compound & symmetry & system & measured & method & remark & result \\
\hline
PtNi6Au & P4/mmm & ε_biax = -1.5% in the (001) plane & - & SevenNet-0 (machine-learned potential) & - & average volume per atom 12.3 A^3/atom \\
Gd2Pd6In & P-3m1 & +1.5% uniaxial strain along [0001] & - & DFT (PBEsol) & - & mean ε_trans -0.493 % \\
beta-quartz silica & - & -1.6% uniaxial deformation along [0001] & - & GLLB-SC & doubtful & mh* (harmonic average over directions) 2.634 m_0 \\
BaSrAgBi & F-43m & -1% biaxial strain in the (111) plane & - & r²SCAN0 & - & average volume per atom 34.5 A^3/atom \\
Pb3GeSe4 & I4/mmm & with the lattice vectors of Pb3SnSe4 & - & hybrid DFT (HSE06) & - & calculated energy gap 0.66 eV \\
ordered Cd0.5Zn0.5Te & Pna2_1 & -1.2% uniaxial deformation along [001] & - & DFT (PBEsol) & - & calculated min. direct gap 1.027 eV \\
BaHOBr & P63mc & - & - & optB88-vdW & - & average volume per atom 23.6 A^3/atom \\
GeBi2Sb2Se7 & P-3m1 & - & - & DFT-LDA & - & K0 49 GPa \\
In13C2 & R-3m & - & - & PET-OMat-S (machine-learned potential) & - & G_Hill 17.76 GPa; Hill Young's modulus EH 45.80 GPa; elastic tensor component C11 55.24 GPa; elastic tensor component C12 20.88 GPa; elastic tensor component C13 25.25 GPa; elastic tensor component C33 78.70 GPa \\
Pd4Ag3Al & I4/mmm & with the lattice vectors of Pd4Zn3Al & - & DFT (r2SCAN) & - & density of states N(E) averaged over approximately EF ± 0.2 eV 0.225 states/eV per atom \\
CaFe2C2 & I4/mmm & - & - & MS2 & doubtful: it includes the strain energy of another functional's geometry & formation enthalpy 0.06 eV per atom \\
Cr2MoCo5 & Cmmm & - & - & DFT (PBEsol) & - & average volume per atom 10.9 A^3/atom \\
CaMgGe & P-62m & +0.8% uniaxial deformation along [0001] & - & DFT (PBEsol) & - & optical reflectance for 589 nm light 60.53 %; RI at 589 nm 4.206; 589 nm extinction coefficient 3.941; RI at 193 nm 0.794; 193 nm extinction coefficient 1.798 \\
Hf5Ru3 & P4/mmm & with the lattice vectors of Ti5Ru3 & - & r²SCAN-L & - & density of states N(E) averaged over approximately EF ± 0.2 eV 0.550 states/eV per atom \\
zinc indium selenide (ZnIn2Se4) & R3m & - & - & SevenNet-0+D3(BJ) (machine-learned potential) & - & G_Hill 8.97 GPa; Hill Young's modulus EH 24.97 GPa; elastic tensor component C11 61.07 GPa; elastic tensor component C12 34.90 GPa; elastic tensor component C13 24.29 GPa; elastic tensor component C33 58.57 GPa \\
Pb2ZnSn3S6 & C2/m & on the lattice of Pb2CdSn3S6 & - & DFT (r2SCAN) & - & electron effective mass 0.20 m_0 \\
VNi5Cu2 & I4/mmm & ε_biax = +2.4% in the (001) plane & - & MACE-MPA-0 (machine-learned potential) & - & average volume per atom 11.6 A^3/atom \\
Sc4IrNi2Zn & R-3m & - & - & vdW-DF-C09 & - & density of states N(E) averaged over approximately EF ± 0.2 eV 0.626 states/eV per atom \\
copper aluminum disulfide (CuAlS2) & P6_3/mmc & - & CuAlS2 (chalcopyrite, I-42d): band gap = 3.5 eV (direct) & M06-2X & - & calculated min. direct gap 5.137 eV; median optical transition energy 9.963 eV \\
Co6Pd5Ni & Immm & - & - & DFT (PBEsol) & doubtful: it relaxed to a cell whose proportions differ from the given one's by over 8% & net magnetization 1.12 μB/atom \\
Ca3Ag2Ga & P4/mmm & ε_biax = -2% in the (100) plane & - & OFR2 & - & density of states N(E) averaged over approximately EF ± 0.2 eV 0.609 states/eV per atom \\
K2HgSiTe4 & P4/nbm & ordered, space group P-42m, 100% unlike pairs & - & r²SCAN+rVV10 & - & calculated energy gap 0.97 eV \\
barium dititanate (BaTi2O5) & Pnma & - & - & DFT (r2SCAN) & - & longest center-to-vertex distance in the O coordination polyhedron 2.004 Å \\
ordered Si0.5Sn0.5 & P3m1 & ε_biax = -2.25% in the (0001) plane & - & B1WC & - & calculated energy gap 1.09 eV \\